formula & space group & system & functional & remark & result \\
\hline
CdZn7Te8 & Cm & Al substituting for Zn (site 6 of 7), 1 in 21 & LDA & - & calculated largest energy gap near the Fermi level 0.637 eV; calculated HOMO-LUMO gap 0.000 eV \\
AgBi2O3F & P21/m & (010) surface, 5.3 Å film & LDA & - & electron affinity χ 3.48 eV \\
SrYPt$_2$P$_2$ & P-3m1 & (11-20) face, 8.2-Å-thick slab & HSE & - & work function Φ 4.04 eV \\
TiSi2 & P3212 & Ge substituting for Ti, 1 in 9 & HSE & - & substitution energy E$_{sub}$ 4.32 eV \\
Cu3Au-type HfIr$_3$ & - & - & GGA-PBEsol & doubtful & near-Fermi-level density of states (DOS, window half-width ≈ 0.4 eV) 0.708 states/eV per atom \\
IrNi2Ge & P4/mmm & neutral H interstitial, 32-atom cell & GGA-PBEsol & - & near-Fermi-level density of states (DOS, window half-width ≈ 0.4 eV) 0.803 states/eV per atom \\
GeS$_2$ & P4$_2$/nmc & Bi replacing S, 1 in every 16 substituted & r2SCAN+rVV10 & doubtful: the moment doesn't fit the electron count, so bands are partly filled on this k-mesh & total magnetization of the cell 0.556 μB; largest local spin magnetic moment μ$_{spin}$ 0.197 μB \\
ordered In$_{0.375}$Ga$_{0.625}$Te$_{0.125}$Se$_{0.875}$ & P3m1 & neutral In vacancy (site 2 of 3), supercell of 48 atoms & r2SCAN+D3(BJ) & - & average nearest-neighbor outward relaxation at the defect site -0.385 angstrom; largest displacement of a host atom 1.746 angstrom \\
ZrNi$_2$Si$_3$ & C2/m & Zn replacing Si (5-fold site), 1 in every 24 substituted & r²SCAN & doubtful & substitution energy E$_{sub}$ 2.11 eV \\
Cd$_2$HgTe$_3$ & Pmn2$_1$ & Zn replacing Cd (site 1 of 2), 1 in every 8 substituted & r²SCAN & - & a 4.618 angstrom; b-axis lattice constant 13.85 angstrom; lattice parameter c 6.517 angstrom; mean distance between the dopant and its 4 nearest neighbours 2.678 angstrom; ΔV/V (per-atom volumes) -1.711 % \\
CdSnWO$_6$ & P4$_2$nm & (100) face, 9.7-Å-thick slab & HISS & - & VBM depth below vacuum 9.41 eV \\
CsBeBr$_3$ & R3m & - & r²SCAN & - & a 7.544 angstrom; lattice parameter c 10.79 angstrom \\